Ni3O (P6322), on the lattice of Ni3N by LDA -> DOS near E_F (about ±0.2 eV) 1.320 states/eV per atom, largest on-site spin moment 0.000 Bohr magnetons